* Ta2VRu3 (Pmma): r2SCAN hydrostatic bulk modulus 264 GPa
* TbLiO2 (Pnma, orthorhombic): r2SCAN hydrostatic bulk modulus 127 GPa
* Sr15Ca4Mg (P4/mmm): r2SCAN hydrostatic bulk modulus 12.9 GPa
* InPO4·2H2O (P2_1/c, monoclinic): r2SCAN hydrostatic bulk modulus 54.5 GPa
* NaMg2(SO3)2(OH)·H2O (P-1, triclinic): r2SCAN+rVV10 hydrostatic bulk modulus 45.0 GPa
* Dy3Si2O6Cl5 (C2/m, monoclinic): r2SCAN hydrostatic bulk modulus 59.6 GPa